{"formula": "ordered Zr0.5Ti0.5CuAl", "sg": "I-42d, no. 122", "xc": "r²SCAN", "modulus of rigidity (G) [GPa]": 66, "elastic modulus (E) [GPa]": 167}